Calculated properties

bare Ru(0001), reaction [C6H5O]* + Hf(NMe2)4 → NMe2* + [C6H5O]Hf(NMe2)3* (Hf(NMe2)4 = tetrakis(dimethylamido)hafnium) at a full inhibitor layer of phenol (bound by phenol → C6H5O* + ½ H2; 2.5 per nm²), 1.57 nm² cell by r²SCAN+rVV10 (remark: an unconfirmed saddle) => Bader net atomic charge of the reacting Ru at the saddle point 0.21 e, Bader net atomic charge of the reacting O at the saddle point -1.23 e, Bader net atomic charge of the reacting Hf at the saddle point 2.44 e, Bader net atomic charge of the reacting N at the saddle point -1.08 e
Cu(100) (clean surface), reaction Ru(tmm)(CO)3 → Ru(tmm)(CO)2* + CO* (Ru(tmm)(CO)3 = tricarbonyl(trimethylenemethane)ruthenium) at a full inhibitor layer of aniline (bound by aniline → C6H6N* + ½ H2; 3.9 per nm²), less one molecule per cell,, in-plane cell area 1.01 nm² by r²SCAN+rVV10 (remark: the inhibitors move aside, over an unknown barrier) => Bader net atomic charge of the reacting Ru at the saddle point 0.66 e, Bader net atomic charge of the reacting C at the saddle point 0.80 e
OH-terminated disordered RuO$_{2}$ layer on Ru(0001) at 3.8 OH/nm², modelling native ruthenium oxide, reaction Mo(NtBu)2(NMe2)2 → Mo(NtBu)2(NMe2)* + NMe2* (Mo(NtBu)2(NMe2)2 = bis(tert-butylimido)bis(dimethylamido)molybdenum), in-plane cell area 1.57 nm² by r²SCAN+rVV10 (remark: one patch of a glass that a learned potential made) => Bader net atomic charge of the reacting Ru at the saddle point 1.47 e, Bader net atomic charge of the reacting Mo at the saddle point 2.22 e, Bader net atomic charge of the reacting N at the saddle point -1.02 e